Simulation summary

The reaction HfCpCl3 → C5H4Cl3Hf* + H* (by C-H scission; HfCpCl3 = trichloro(cyclopentadienyl)hafnium) on clean molybdenum (110) surface (lateral cell area: 1.12 nm²) was studied in r2SCAN+rVV10 (remark: other bonds change too), where its QTAIM charge of the reacting Mo atom at the transition state equals 0.31 e, its QTAIM charge of the reacting C atom at the transition state equals -0.40 e and its QTAIM charge of the reacting H atom at the transition state equals -0.14 e.